First-principles data

At the DFT-PBE level, orthorhombic Cu6AlGa (space group Pmm2) (external pressure of 5 GPa) shows a volume of 12 Å³ per atom. At the DFT-PBE level, tetragonal NaLiB2O4 (space group I-4) (-3.6% strain along [110], no Poisson relaxation) shows a mean distance to the nearest neighbour of 1.637 Å, a shortest distance from Li to its first shell of neighbours of 2.026 Å and a longest distance from Li to its first shell of neighbours of 2.103 Å. According to DFT-PBE, bütschliite K2CaC2O6 ((0001)-plane biaxial strain: -1.5%, cell clamped out of plane) has a mean electron mass of 0.77 electron masses. At the vdW-DF-cx level, rhombohedral La2PbHfO6 (space group R-3) shows a hole mass (harmonic mean over directions) of 0.938 m_e.